At the rev-vdW-DF2 level, SiH₂I₂(ads) on HfSi(210) (Si-term., b < c < a) (remark: an adsorbate has partly split; some starts fell apart, so it may be short-lived) shows a longest I-Si bond length within the adsorbate of 3.13 Å. According to rev-vdW-DF2, SiH2I2 adsorbed on Ni/Si-terminated NiSi(111) precovered with 1.7 CH2CHCH2 per nm² (1.16 nm² cell) (remark: an adsorbed state may be short-lived; it may split as it lands) has a longest I-Si bond length within the adsorbate of 2.48 Å and a Si-H bond length within the adsorbate of 1.49 Å.